Simulation summary

At the HSE06-D3(BJ)//r2SCAN+rVV10 level, HfCl4 adsorbed on methylated amorphous SiO2 (a model of SiOCH), with 2.8 Si-CH3 and 1.4 OH per nm² (1.45 nm² cell) (remark: not checked against measurements; one patch of a glass that a learned potential made; the slab may have a lower form) shows a molecular adsorption energy (negative if bound) of -1.08 eV.